Simulation summary

AM05 predicts that Ca2MgAuN (calcium magnesium gold nitride) in #123 has a density of states N(E) averaged over approximately EF ± 0.2 eV of 0.541 states/eV per atom.

OFR2 predicts that intermetallic Fe2Pd3Au in #123 (alternating spin-up and spin-down (100) planes) has a theoretical energy gap of 0.00 eV.

MACE-MPA-0 (machine-learned potential) gives La2ScO2 (lanthanum scandium oxide) in #139 (remark: doubtful: it relaxed to a cell whose proportions differ from the given one's by over 8%) a volume of 26.2 A^3/atom.

DFT (PBEsol) predicts that fergusonite NbO4Y (+3.38% shear deformation between [100] and [010]) (remark: doubtful) has a me* of 1.34 mₑ.

HSE06 hybrid DFT predicts that Ni6Ga2Al in C2/m (remark: doubtful: it includes the strain energy of another functional's geometry) has a heat of formation of -0.30 eV/atom.

SevenNet-l3i5 (machine-learned potential) predicts that Ti4CdSb (titanium cadmium antimonide) in #187 has a Hill shear modulus of 27.53 GPa, a modulus of elasticity (Hill average) of 76.75 GPa, a second-order elastic constant C11 of 168.9 GPa, a second-order elastic constant C12 of 127.9 GPa, a second-order elastic constant C13 of 62.52 GPa and a second-order elastic constant C33 of 243.0 GPa.

r2SCAN meta-GGA gives intermetallic RhCo6Pt in #187 a heat of formation of -0.07 eV/atom.

HSE06 hybrid DFT predicts that scheelite-type BaMoO4 in #88 (uniaxial strain ∥ [100]: +1.5%) has a theoretical energy gap of 5.68 eV. Experiment gives unstrained BaMoO4 (scheelite, I41/a) an optical gap of 4.5 eV (powder, ball-milled 5 h at 500 rpm, crystallite size 24 nm, UV-Vis absorption).

DFT (PBEsol) predicts that KNaPuCl6 (potassium sodium plutonium chloride) in #8 (+1% equibiaxial strain in (001)) has a longest K bond length in the first coordination shell of 3.176 Å and a strain component in the direction normal to (001) of -0.806 %.

vdW-DF-cx gives Fe5CoSi2 (iron cobalt silicide) in #115 a density of states N(E) averaged over approximately EF ± 0.2 eV of 0.550 states/eV per atom, a degree of spin polarisation around EF of 16.03 % and a largest local spin magnetic moment μ_spin of 2.489 μB.

r2SCAN meta-GGA gives intermetallic Sc2PdAg in #225 a second-order elastic constant C44 of 37.74 GPa, a Voigt-Reuss-Hill Poisson ratio ν_VRH of 0.361, a polycrystalline P-wave velocity of 4.708 km s⁻¹, a transverse wave speed cT in a polycrystalline solid of 2.193 km s⁻¹ and a Debye temperature (elastic) of 276.1 K.

HSE06 hybrid DFT gives Cs2AgCuBr6 (cesium silver copper bromide) in #139 (+2% equibiaxial strain in (001)) (remark: doubtful) a theoretical energy gap of 0.46 eV.

r2SCAN meta-GGA gives Sc3S4 (scandium sulfide) in #65 a bulk modulus B of 77 GPa.

r2SCAN meta-GGA gives AuAlS2 (gold aluminum sulfide) in #84 a me* of 0.57 mₑ.

r2SCAN meta-GGA predicts that Zr4MnPdP2 (zirconium manganese palladium phosphide) in #6 has a volume of 18.0 A^3/atom.

DFT (PBEsol) gives intermetallic BaHgBi in #194 a bulk modulus B of 32 GPa.

MACE-MPA-0 (machine-learned potential) gives Nb4Ta3Mo2 in P-3m1 a Hill shear modulus of 36.91 GPa, a modulus of elasticity (Hill average) of 104.5 GPa, a second-order elastic constant C11 of 257.8 GPa, a second-order elastic constant C12 of 171.3 GPa, a second-order elastic constant C13 of 184.9 GPa and a second-order elastic constant C33 of 246.8 GPa.

r2SCAN meta-GGA gives BePb4S3Se2 in #139 a mh* (harmonic average over directions) of 0.805 mₑ.

LAK gives SrZrF6 (strontium zirconium fluoride) in #225 (fixed SrTiF6 cell) a theoretical min. direct gap of 7.825 eV.

PET-MAD-S 1.6 (machine-learned potential) predicts that BSiSbN4 in R3 has a volume of 14.7 A^3/atom.

r2SCAN meta-GGA gives TaTiRh2 in P4/mmm a density of states N(E) averaged over approximately EF ± 0.2 eV of 1.030 states/eV per atom and an avg. Fermi velocity vF of 4.277 10⁵ m/s.

PET-MAD-S 1.6 (machine-learned potential) predicts that intermetallic NbRu4Al3 in #141 has a transverse wave speed cT in a polycrystalline solid of 3.650 km s⁻¹ and a Debye temperature (elastic) of 502.2 K.

HSE12s gives RbHgTlCl6 in P312 (on the lattice of CsHgTlCl6) a me* of 0.84 mₑ.

HSE06 hybrid DFT gives KAg2AuS2 (potassium silver gold sulfide) in #15 a theoretical min. direct gap of 2.438 eV.